Computed values

crystal	case	theory	remark	C_Q(⁷¹Ga) [MHz]	quadrupole asymmetry parameter η
amorphous InGaZnO4 of low density (4.75 g/cm³)	Ga atom (bonded to 4 O; 3.68 Å from the defect) at an O vacancy (charge +2; the missing O was bonded to 3 In; nearest metals In at 2.2 Å, In at 2.3 Å, In at 2.6 Å, Ga at 3.3 Å and Zn at 3.7 Å)	DFT (r2SCAN)	such values missed their lab check; a learned potential made the glass; includes a lasting rearrangement of the glass	12.7	0.55